Computed values

## Y2H4S (No. 166)
DFT-HSE06 results
calculated band gap: 1.9 eV

## MgScVO4 (No. 12)
DFT-HSE06 results
calculated band gap: 3.0 eV

## Ca3GaN3 (No. 64)
DFT-HSE06 results
calculated band gap: 3.3 eV

## Ba2Mg5Zn5 (No. 47)
DFT-r2SCAN results
calculated band gap: 0.0 eV

## K2SrPuO4 (P2/m)
DFT-HSE06 results
calculated band gap: 3.4 eV

## C12H9Cl3INO (No. 2)
DFT-HSE06 results
calculated band gap: 4.2 eV

## A-type europium(III) oxide
DFT-HSE06 results
calculated band gap: 3.0 eV
measured: Eu2O3 (cubic, Ia-3): band gap = 4.3 eV

## CaYMg2 (No. 123)
DFT-r2SCAN results
calculated band gap: 0.0 eV

## In2CrZr2S6 (No. 12)
DFT-HSE06 results
calculated band gap: 0.8 eV

## CsPaSe2Cl (No. 11)
DFT-HSE06 results
calculated band gap: 2.4 eV

## MgB4 (Pnma)
DFT-HSE06 results
calculated band gap: 0.7 eV

## RbLiCd3O4 (No. 8)
DFT-r2SCAN results
calculated band gap: 1.2 eV